When 1T-tin(IV) sulfide is calculated with PBE0@PBE, the computed bandgap is 2.75 eV. Experimentally, SnS2 (P-3m1) has a band gap of 2.1 eV (berndtite).

When a sheet of CdPSe3 (R-3) (2 layers) is calculated with PBE0@PBE, the computed direct gap Eg,dir is 3.027 eV.